DFT results

WCa2O5 [C2] was studied in MACE-MPA-0 (machine-learned potential), where its volume equals 15.5 Å³/atom. Bi at the Sb position (Bi_Sb) in InAuNi2Sb [P3m1] (1 in every 6 substituted) was studied in BEEF-vdW, where its density of states within about 0.4 eV of the Fermi level equals 0.480 states/eV per atom. Zr5Hf4Mg(101) surface [P4/mmm] (9.3 Å thick film) was studied in HSE06 (remark: doubtful: it includes the strain energy of another functional's geometry), where its surface energy equals 1.76 J/m2. Within HSE06, O substituting for N in Sr4N2HBr [R-3m] (1 in 8) is found to have a calculated widest gap near the Fermi level of 2.529 eV and a calculated gap between filled and empty levels of 0.000 eV. Within HISS, Rh substituting for V in D022 VAl3 [I4/mmm] (1 in 9) is found to have a density of states within about 0.4 eV of the Fermi level of 0.129 states/eV per atom. Re at the Si position (Re_Si) in beta-yttrium disilicate (1 in every 6 substituted) was studied in r²SCAN, where its substitution energy equals 7.37 eV. Hf3Ca2O8 [C2/m] was studied in LDA (remark: doubtful: it includes the strain energy of another functional's geometry), where its formation energy equals -3.79 eV/atom. In2Pt5(110) surface [Cccm] (11.9 Å thick film) was studied in v2-sregTM, where its work function equals 4.82 eV. Within r2SCAN+SOC, Au2GeSb(11-20) surface [R-3m] (7.9 Å thick film) is found to have a density of states within about 0.2 eV of the Fermi level of 0.478 states/eV per atom. V2TiTa3C6 [P3m1] was studied in optB86b-vdW, where its density of states within about 0.4 eV of the Fermi level equals 0.415 states/eV per atom. Within optB88-vdW, Cd at the Mg position (Cd_Mg) (next to 4 Mg and 4 Zr) in RhZrMg2 [F-43m] (1 in every 16 substituted) is found to have a density of states within about 0.4 eV of the Fermi level of 0.826 states/eV per atom. Within PBEsol, AlTa2C MAX phase(10-10) surface [P63/mmc] (5.3 Å thick film) is found to have a work function of 4.35 eV. A neutral N vacancy (next to 6 Ti) in Ti3Cr2C2N3 [R-3m] (40-atom cell, from the pure elements) was studied in MACE-MPA-0 (machine-learned potential), where its formation energy equals 2.79 eV. Pt at the W position (Pt_W) in ReO3-type tungsten trioxide (11.1% Pt doping) was studied in r²SCAN, where its net spin moment of the cell equals 2 μB and its largest spin moment on one atom equals 0.137 μB. A neutral C vacancy (next to 1 Hf, 3 Nb and 2 Ta) in HfTa2Nb2C5 [C2/m] (30-atom cell, from the pure elements) was studied in PBEsol, where its formation energy equals 0.46 eV. Within LAK, IrKTe2 [C2/m] (remark: doubtful) is found to have a hole mass (harmonic mean over directions) of 1.352 m_e. Zr at the Sn position (Zr_Sn) in SnHf2SSe5 [P3m1] (1 in every 4 substituted) was studied in SOGGA (remark: doubtful: it includes the strain energy of another functional's geometry), where its substitution energy equals -2.21 eV. Sn4CdTe5(110) surface [I4] (20.9 Å thick film) was studied in PBEsol, where its electron affinity equals 4.26 eV. AuScBaS3(110) surface [Cmcm] (7.6 Å thick film) was studied in HISS, where its calculated band gap equals 3.04 eV. Within rVV10, Nb3Se2 [I4/mmm] is found to have a density of states within about 0.2 eV of the Fermi level of 0.454 states/eV per atom. Within LDA, Bi at the Te position (Bi_Te) in Cd3MgSe2Te2 [Cmm2] (1 in every 8 substituted) (remark: doubtful: the moment doesn't fit the electron count, so bands are partly filled on this k-mesh) is found to have a calculated gap between filled and empty levels of 0.000 eV. Within r2SCAN+D3(BJ)+SOC, Zn at the Ti position (Zn_Ti) in CdI2-type titanium ditelluride (1 in every 9 substituted) is found to have a density of states within about 0.4 eV of the Fermi level of 0.442 states/eV per atom. Within rSCAN, Au at the P position (Au_P) in wurtzite-derived Mg2PN3 (16.7% Au doping) is found to have a net spin moment of the cell of 2 μB and a largest spin moment on one atom of 0.464 μB. Ga4V2Zr(101) surface [I4/mmm] (4.0 Å thick film) was studied in r²SCAN, where its work function equals 4.66 eV.